{"compound": "Ra2LuNpO6", "space_group": "Fm-3m", "method": "r²SCAN shifted to the HSE06 gap", "direct absorption edge (α = 10 μm⁻¹) [eV]": 5.34, "absorption coefficient at 589 nm from direct transitions [per μm]": 0.00, "limiting efficiency of a 0.5-micrometre-thick solar cell based on the direct absorption spectrum [%]": 1.1}
{"compound": "ScTaIr₆", "space_group": "P4/mmm, tetragonal", "method": "r²SCAN", "intraband plasma frequency [eV]": 5.62, "vF,rms [×10⁵ m/s]": 5.09, "ρλ [×10⁻¹⁶ Ω m²]": 8.79, "ħω_p,min [eV]": 5.55, "ħω_p (max) [eV]": 5.66, "figure of merit ρλ along the optimal transport axis [×10⁻¹⁶ Ω m²]": 8.70}
{"compound": "MnRhPd₁₄", "space_group": "Amm2, orthorhombic", "method": "r²SCAN", "main component Vzz of the EFG tensor at Mn [×10²¹ V/m²]": 0.89, "Mn quadrupolar asymmetry parameter ηQ": 0.03, "magnitude of the Mn quadrupole coupling constant [MHz]": 7.13, "max. NQR freq. (Mn) [MHz]": 2.14, "main component Vzz of the EFG tensor at Rh [×10²¹ V/m²]": -4.54, "Rh quadrupolar asymmetry parameter ηQ": 0.65}
{"compound": "La₂NiRuB₂N₂", "space_group": "P4̄m2, tetragonal", "method": "r²SCAN", "resistivity–mean free path product along the worst axis [×10⁻¹⁶ Ω m²]": 29.1}